First-principles data

Formula  System  Method  Remark  Result
InP (F-43m) with a substitutional mercury concentration of 1.2×10²¹ cm⁻³ (6.25% of the indium sublattice)  periodic dopant array, charge state q = 0, cell fixed to the undoped r2SCAN+rVV10 lattice, no SOC  r²SCAN  not checked against measurements  dopant scattering potential for holes (rms matrix element times cell volume, between states 0.76 Å⁻¹ apart and 0.25 eV from the band edge) 100 eV Å³
BP (space group F-43m) doped with 6.7×10²⁰ cm⁻³ C occupying 1.56% of the P sublattice  periodic neutral impurities, r2SCAN lattice of the undoped host, spin-orbit coupling neglected  LAK on r²SCAN geometries  not checked against measurements  dopant scattering potential for holes (rms matrix element times cell volume, between states 0.60 Å⁻¹ apart and 0.33 eV from the band edge) 16 eV Å³
AlSb (F-43m) with a substitutional germanium concentration of 1.1×10²¹ cm⁻³ (6.25% of the antimony sublattice)  periodic dopant array, charge state q = 0, cell fixed to the undoped r2SCAN+rVV10 lattice, no SOC  LAK on r²SCAN geometries  not checked against measurements  dopant scattering potential for holes (rms matrix element times cell volume, between states 0.72 Å⁻¹ apart and 0.22 eV from the band edge) 49 eV Å³
SiGe (F-43m) with a substitutional beryllium concentration of 1.5×10²¹ cm⁻³ (6.25% of the germanium sublattice)  neutral dopants arranged periodically in an ordered alloy, fixed undoped r2SCAN cell, without spin-orbit interaction  LAK on r²SCAN geometries  not checked against measurements  dopant scattering potential for holes (rms matrix element times cell volume, between states 0.80 Å⁻¹ apart and 0.36 eV from the band edge) 110 eV Å³
CdTe (F-43m) with N on 6.25% of the Te sites (9.0×10²⁰ cm⁻³)  periodic array of neutral dopants, at the undoped r2SCAN+rVV10 lattice, no spin-orbit coupling  r²SCAN  not checked against measurements  dopant scattering potential for holes (rms matrix element times cell volume, between states 0.68 Å⁻¹ apart and 0.19 eV from the band edge) 33 eV Å³